According to r2SCAN+rVV10, the reaction Hf(NMe2)4 → HfC8H24N4(H)* (in which the surface's O-H bond parts, with what it took from the surface in brackets; Hf(NMe2)4 = tetrakis(dimethylamido)hafnium) at a full inhibitor layer of phenylphosphonic acid (bound by PhPO3H2 + OH* → PC6H5O3* + H* + H2O; 3.3 per nm²), less one molecule per cell, on non-crystalline HfO2 with 6.7 surface OH groups per square nanometer (supercell area of 1.19 nm²) (remark: one patch of a glass that a learned potential made) has a Bader partial charge on the reacting O atom in the transition-state structure of -1.33 e, a Bader partial charge on the reacting H atom in the transition-state structure of 0.60 e and a Bader partial charge on the reacting N atom in the transition-state structure of -1.22 e. According to r2SCAN+rVV10, the reaction [C8H18O3P]* + Ru(tmm)(CO)3 → [C8H18O3P]Ru(tmm)(CO)2* + CO (Ru(tmm)(CO)3 = tricarbonyl(trimethylenemethane)ruthenium) at a full inhibitor layer of octylphosphonic acid (bound by OctPO3H2 + OH* → PC8H18O3* + H2O; 4.1 per nm²), less one molecule per cell, on amorphous SiO2 with 4.1 OH per nm² (1.45 nm² cell) (remark: an unconfirmed saddle; one patch of a glass that a learned potential made; the reference layer relaxed to a lower form; the slab has a lower form) has a Bader partial charge on the reacting O atom in the transition-state structure of -1.46 e, a Bader partial charge on the reacting Ru atom in the transition-state structure of 0.86 e and a Bader partial charge on the reacting C atom in the transition-state structure of 1.17 e.